Computed values

reaction AlI3* → AlI2* + I* on Al-terminated θ-CuAl2(001) precovered with 1.1 iPr-amd per nm², 1.83 nm² cell, iPr-amd: N,N'-diisopropylacetamidinate by RPBE//rev-vdW-DF2 (remark: the surface itself rearranges; the layer rearranges into a higher form than its reference, and a lower one may exist) -> activation barrier from the adsorbed reactant 0.26 eV, energy of the transition state relative to the gas-phase reactant -0.67 eV
B diffusion along the Rh Σ5(001) twist GB (fcc) by RPBE (remark: the same calculation in r2SCAN missed its lab check; may depend on the cell's width) -> migration barrier of the interstitial B (along [-130]) 1.26 eV
amorphous In-Ga-Zn oxide (In:Ga:Zn = 1:4:1), Ga atom (bonded to 4 O; 3.38 Å from the defect) at an O vacancy holding two H (charge 0; as two H on metals; the missing O was bonded to 1 In, 1 Ga and 1 Zn; nearest metals Zn at 2.1 Å, Ga at 2.2 Å, In at 2.6 Å, Ga at 2.8 Å and Zn at 3.1 Å) by HSE06 on r2SCAN geometries (remark: such values missed their lab check; a learned potential made the glass) -> quadrupole coupling C_Q of ⁷¹Ga -16.5 MHz
nickel monosilicide in Pnma, randomly distributed substitutional Mg on Si sites, 6.2 defects per 100 lattice sites, i.e. 12% of the Si sublattice by GGA-PBEsol (remark: a cell changed shape, which a film might not allow) -> shortest distance from Mg to the nearest Mg 2.80 Å, shortest distance from Mg to the nearest Si 2.56 Å, shortest distance from Mg to the nearest Ni 2.30 Å, shortest distance from Si to the nearest Si 2.50 Å, shortest distance from Si to the nearest Ni 2.17 Å, shortest distance from Ni to the nearest Ni 2.45 Å
hafnium zirconate in Pc, La–vacancy complex (La(Hf)–V(O)), polar o-phase, (001) planes stacked Hf/Zr/Hf/Zr, q = +2, spin state S = 1/2, O site with a first shell of 2 Hf + 1 Zr at d_avg = 2.11 Å, local symmetry ~C1 by r2SCAN on HSE06 geometries (remark: the defect's images may have set the spin's place) -> net spin on all the Hf atoms -0.03 electrons, net spin on all the La atoms 0.01 electrons, net spin on all the O atoms 1.03 electrons, net spin on all the Zr atoms -0.01 electrons
reaction Mo(N(CH3)2)4* → Mo(N(CH3)2)3* + N(CH3)2* on Si-terminated tetragonal MoSi2(112) precovered with 1.2 N(CH3)2 per nm², slab area 1.65 × 10⁻¹⁴ cm² per cell by harmonic transition-state theory on r2SCAN+rVV10//rev-vdW-DF2 (remark: the same calculation in rev-vdW-DF2 missed its lab check on clean surfaces' barriers; the saddle has no imaginary mode on a rigid slab; the barrier may be too low, as DFT didn't follow the whole path) -> log10 of the forward rate constant in s⁻¹ (200 °C) 13.0, log10 of the forward rate constant in s⁻¹ (300 °C) 13.1, log10 of the forward rate constant in s⁻¹ (400 °C) 13.1, log10 of the backward rate constant in s⁻¹ (300 °C, per site at unit coverages) -10.4, log10 of the reaction probability per collision from the gas (300 °C, if the layer doesn't block it) 0.0
ceria (CeO2) in Fm-3m, interstitial Fe by DD-RSH-CAM (remark: a lower state may be missing; less sure for a partly filled d or f shell; r2SCAN misplaces the host's 4f levels; a charge may not be stable; this method missed its lab check) -> transition level above valence band (+5/+4) 0.73 eV, transition level below conduction band (+5/+4) 4.40 eV, transition level above valence band (+4/+3) 0.91 eV, transition level below conduction band (+4/+3) 4.23 eV
bimolecular gas-phase exchange RuCl2(CO)3 + Al(CH3)3 → Ru(CH3)Cl(CO)3 + Al(CH3)2Cl by transition-state theory with Eckart tunneling on PBE0-D3(BJ)//ωB97X-D3(BJ) (ωB97X-V for some structures) (remark: not checked against measurements; in ωB97M-V at 300 °C it's limited by collisions, so only an upper bound; overstated, as the saddle lies below the reactants; the pair may be trapped as a complex) -> log10 of the rate constant in cm³ molecule⁻¹ s⁻¹ (100 °C, high-pressure limit) -9.5, log10 of the rate constant in cm³ molecule⁻¹ s⁻¹ (200 °C, high-pressure limit) -9.5, log10 of the rate constant in cm³ molecule⁻¹ s⁻¹ (300 °C, high-pressure limit) -9.4, log10 of the rate constant in cm³ molecule⁻¹ s⁻¹ (400 °C, high-pressure limit) -9.5
wurtzite zinc monoxide in P6_3mc, Ag–N complex (Ag(Zn)–N(O)), charge 0, spin 1, about C1 symmetry, nucleus: Zn with 3 O at 1.95 to 1.98 Å and 1 N at 1.98 Å, 1.98 Å from the atom with the most spin by DD-PBE0 on HSE06 geometries (remark: the ground state is unsure) -> net spin on the atom (in its Voronoi cell) 0.030 electrons
amorphous Al2O3 with 7.2 OH groups/nm², Hf atom (bonded to 4 N, and to O of the surface) of intact adsorbed Hf(NEt2)4, coverage = 0.45/nm2 by PBEsol ΔSCF on r2SCAN+rVV10 geometries (remark: its lab check passed, but had no case like this; one small patch, and a learned potential made the glass; the surface is metastable, as it has a lower form; its calibration, in a metal, may not carry over; at best metastable, as a reacted form is lower; less sure for a transition metal in a compound) -> core-level Hf 4f7/2 binding energy (from the vacuum level of the adsorbate-free surface, calibrated to one measured line) 19.22 eV
Mn at the Mo(110)/TiN(111) coincidence interface with N-terminated TiN, 1 solute per 0.98 nm², 14:13 surface unit cell match, twist angle 0.8°, TiN strain 0.2% and -2.7% by RPBE (remark: not checked against measurements; an idealized interface, with no sites tried inside the TiN) -> segregation energy from a substitutional site in bulk Mo (negative if bound) (most stable site) -0.16 eV
BN in F-43m, Be on B's site next to interstitial H, in its lowest form at each charge by HSE (remark: the pair may not be bound; not checked against measurements) -> relaxation volume (charge -2, Fermi level at the valence band top) 7.8 Å³, relaxation volume (charge -2, Fermi level at the conduction band bottom) 6.7 Å³, slope of the formation energy with tensile biaxial strain in the (001) plane (charge -2, Fermi level at the valence band top, minimum over orientations) -315 meV/%, slope of the formation energy with tensile biaxial strain in the (001) plane (charge -2, Fermi level at the valence band top, maximum over orientations) -292 meV/%, slope of the formation energy with tensile strain under uniaxial stress along [110] (charge -2, Fermi level at the valence band top, minimum over orientations) -190 meV/%, slope of the formation energy with tensile strain under uniaxial stress along [110] (charge -2, Fermi level at the valence band top, maximum over orientations) -128 meV/%
gas-phase dissociation La(NH2)(NEtMe)2 → La(NEtMe)2 + NH2 by ωB97M-V//ωB97X-D3(BJ) (remark: not checked against measurements) -> bond dissociation energy at 0 K 4.12 eV
α-gallium mononitride, Sc–vacancy complex (Sc(Ga)–V(Ga)), charge -1, spin 1, about Cs symmetry, nucleus: N with 2 Ga at 1.85 Å and 1 Sc at 1.97 Å, 3.4 Å from the atom with the most spin by HSE -> principal ¹⁴N hyperfine value (smallest in size) 2.08 MHz, principal ¹⁴N hyperfine value (middle in size) 2.43 MHz, principal ¹⁴N hyperfine value (largest in size) 7.70 MHz, core-polarization part of the isotropic ¹⁴N hyperfine coupling -1.92 MHz
fourth transition state in the aqueous cleavage of the Si-Si bond of Si(SiH3)F2-SiH3 (a cluster model of silicon) by F⁻, 6 further explicit waters, etchant at 1 mol/L, associative path; at this point: 2 H transfers by B3LYP-D4/C-PCM -> Si-Si distance (bond to the leaving group) 5.018 Å, magnitude of the imaginary frequency 1015 cm-1
hydroxylated monoclinic HfO2(-111), with 2.3 terminal OH and 2.3 bridging OH per nm², band of the C-H stretch of CH2 bonded to C and Ga (the lower in wavenumber of 2 such; one mode per cell) at the reacting site after the step O-H* + GaEt3 → O-GaEt2* + C2H6, 1.3 nm² cell by rev-vdW-DF2 (remark: the product may have lower forms) -> mean length of the stretching bonds 1.111 Å
TiN(111) with NH adsorbed at 100% of the lattice positions that the next N atoms would occupy, O atom (bonded to Ti of the surface) of adsorbed atomic O, coverage = 1.08/nm2 by r2SCAN on r2SCAN+rVV10 geometries (remark: an idealized termination; a bond of the surface opens) -> Bader charge of O (ground state) -1.00 e, Bader charge of O (with the core hole, counting its charge) -0.64 e, adsorbate's gain of Bader electrons with the core hole (which overstates the charge transfer) 0.64
platinum dialuminide in Fm-3m, fluorite lattice, stretched by the same strain in all directions in the (100) plane, thickness free to change by r²SCAN -> biaxial modulus (at small strain) 162 GPa
α-cristobalite SiO2(101) slab bearing 4.9 single silanols (≡Si-OH) per square nanometer of surface, band of the antisymmetric Hf-O stretch of OH bonded to Hf (mixed with the bend of OH bonded to Hf; one mode per cell) at the reacting site before the step O-Hf(C5H5)(OH)2* + H2O → O-Hf(OH)3* + CpH (earlier: HfCp(NMe2)3 binds at O-H and loses NMe2 as HNMe2, then H2O replaces the grafted group's NMe2 with OH, releasing HNMe2 (twice)), computational cell 1.6 nm² in area by r2SCAN+rVV10 (remark: not checked against measurements) -> infrared intensity (per cell, field normal to the surface) 0.1 km/mol
CH3CH(CH3)OH* → CH3CH(CH2)OH* + H* on Mo(110) already carrying 8.0 × 10¹⁴ Cl adatoms/cm², slab area 1.12 × 10⁻¹⁴ cm² per cell by r2SCAN+rVV10//rev-vdW-DF2 (remark: the same calculation in rev-vdW-DF2 missed its lab check on clean surfaces' barriers; the layer rearranges into a higher form than its reference, and a lower one may exist; the barrier may be too high, as the path starts above the reactants' lowest state) -> activation barrier from the adsorbed reactant 1.55 eV
third transition state in the aqueous cleavage of the B-O bond of B(OH)2-OSi(OH)3 (a cluster model of borosilicate glass) by HF, 4 further explicit waters, etchant at 1 mol/L, associative path; at this point: B-O breaks by B3LYP-D4/C-PCM -> B-O distance (bond to the leaving group) 1.916 Å, magnitude of the imaginary frequency 186 cm-1
Si(111) slab with every first-layer Si singly terminated by Cl, C atom (in C4H10AlO; bonded to 3 H and Al) of reacted AlMe2(OiPr) (split into C4H10AlClO (with Cl from the slab, with no bond to the surface) and CH3 (on Si)), coverage = 0.87/nm2 by r2SCAN ΔSCF on r2SCAN+rVV10 geometries (remark: not checked against measurements; other products may be lower) -> core-level C 1s binding-energy shift (relative to C bonded to 3 H and Al in gaseous AlMe2(OiPr)) -0.67 eV, initial-state part of the C 1s shift (relative to C bonded to 3 H and Al in gaseous AlMe2(OiPr)) 0.48 eV, final-state (screening) part of the C 1s shift (relative to C bonded to 3 H and Al in gaseous AlMe2(OiPr)) -1.15 eV
reaction (CH3)2NNH2* → N(CH3)2* + NH2* on Ru(0001) precovered with 1.3 dmpd per nm², 1.59 nm² cell, dmpd: 2,4-dimethylpentadienyl by optB88-vdW//rev-vdW-DF2 (remark: the same calculation in rev-vdW-DF2 missed its lab check on clean surfaces' barriers; the clean surface's cell may differ in width) -> energy of the transition state less that on the clean surface, both relative to the gas 0.39 eV
adsorbate-free β-Si3N4(0001) surface, band of the Si-N stretch of N bonded to two C and Si (mixed with the symmetric N-C stretch of CH3 bonded to N; one mode per cell) at the reacting site after the step SiMe3(NMe2) → SiMe3* + NMe2*, computational cell 1.5 nm² in area by GGA-PBEsol (remark: not checked against measurements; the product may have lower forms; rough, from few k-points) -> infrared intensity (per cell, summed over both in-plane directions) 72 km/mol
non-crystalline InGaZnO4 with OH, rearranged, then with added HCl at an areal density of 5.2 nm⁻², recoil ejection of H2O from the surface, outward-normal kick to the whole H2O, not covalently bound, O 1.08 Å below the topmost atom, 1.16 nm² surface cell at 0 K by r2SCAN molecular dynamics (remark: not checked against measurements; may be off, as the trajectory didn't conserve energy well; a learned potential made the glass) -> outward kinetic energy left to the H2O once it has escaped (estimated after a recoil of 1.122 eV) 0.00 eV
gas-phase oxidative-addition pathway from RuH2(PF3)3 + SiH2Cl2 to RuH3(SiHCl2)(PF3)3 by ωB97X-D3(BJ) -> reaction entropy at 298 K and 1 bar -189.9 J/(mol K), zero-point contribution to the reaction enthalpy 5.2 kJ/mol
InN:O (P63mc, [O] = 2.0×10²¹ cm⁻³, 6.25% of N sites), neutral dopants on a regular lattice, r2SCAN cell of the dopant-free crystal, SOC off by LAK on r2SCAN geometries (remark: the same calculation in HSE06 missed its lab check) -> theoretical change in the band gap (undoped host with as many electrons in jellium) -0.041 eV, rise of the absorption edge (undoped host with as many electrons in jellium) 2.250 eV, optical effective mass (undoped host with as many electrons in jellium) 0.556 m_e, unscreened plasma energy (undoped host with as many electrons in jellium) 2.23 eV
gas-phase protolysis W((CH3)3CN)2(N(CH3)2)2 + HCOOH → W((CH3)3CN)2(N(CH3)2)(HCOO) + HN(CH3)2 by ωB97X-D3(BJ) -> activation entropy at 298 K and 1 bar (from separated reactants, singlet path) -199.7 J/(mol K), zero-point contribution to the activation enthalpy (from separated reactants, singlet path) 2.3 kJ/mol
HfSiO4 in I41/amd, Ti on Hf's site next to a vacancy of O, charge -2, spin 1, about Cs symmetry, nucleus: Ti with 6 O at 2.21 to 2.55 Å, part of the defect and with the most spin by DD-PBE0 on HSE06 geometries (remark: transition-metal guests' couplings missed their lab check; much of the isotropic part may be the PAW potential's error; the orbital term is left out, and may be large) -> isotropic ⁴⁷Ti hyperfine coupling a 37.1 MHz
N on the Si site near the interface of SiO2 on Si(001), 1.5 Å into the Si from interface 2, at a site bonded to 2 O + 2 Si by HISS (remark: one site in one model; includes a wider rearrangement of the stack; its rebonding leaves an atom further out short of a bond; the same calculation in HSE06 missed its lab check) -> transition level above valence band of Si (+1/0) 0.03 eV
(Be, Ge)-codoped w-AlN with Be on 8.33% and Ge on 8.33% of cation sites, zero stress, single Al40Be4Ge4N48 SQS, lowest-energy unconstrained switching path found, 48 f.u. reversed by LDA (remark: not checked against measurements) -> switching barrier 86.9 meV per formula unit
luzonite Ga3AlAs4, Be substitutional on Ga (Be(Ga)), ordered phase of the alloy, optimal growth conditions for incorporation, chemical potentials of -0.1 eV (Be) and -0.6 eV (Ga) relative to their elemental references by r2SCAN with HSE06 band edges (remark: not checked against measurements) -> formation energy with Fermi level at valence band top (charge -1) 0.66 eV, formation energy with Fermi level in mid gap -0.17 eV